DFT results

We ran r2SCAN meta-GGA on Ca$_5$Al$_5$Sn [P$\bar{6}$m2] and found that its interband ε2 (0.5 eV) is 31, its interband ε2 (0.75 eV) is 31, its interband ε2 (1 eV) is 32, its interband ε2 (1.25 eV) is 30, its interband ε2 (1.5 eV) is 25 and its interband ε2 (2 eV) is 22. We ran r²SCAN+rVV10 on LaY$_2$As$_3$ [Immm] and found that its field gradient Vzz (La) is -3.17 ×10²¹ V/m², its field gradient's asymmetry (La) is 0.07, its quadrupole coupling size (La) is 15.8 MHz, its highest NQR line (La) is 3.38 MHz, its field gradient Vzz (Y) is 1.46 ×10²¹ V/m² and its field gradient's asymmetry (Y) is 0.01. We ran r²SCAN shifted to the HSE06 gap on La$_6$Al$_2$GeS$_{14}$ [P3] and found that its onset of direct absorption at 1 per μm is 3.30 eV, its calculated onset above band gap is 0.35 eV, its onset of direct absorption at 10 per μm is 3.80 eV, its direct absorption at 589 nm is 0.00 per μm and its efficiency of an ideal solar cell 0.5 μm thick by direct absorption is 2.2 %. When Na$_2$LiPdF$_6$ [P2$_1$/c] is calculated with r2SCAN meta-GGA, the nearest neighbours (Li–F) is 1.91 Å, the nearest neighbours (Pd–F) is 1.96 Å and the nearest neighbours (Na–F) is 2.27 Å.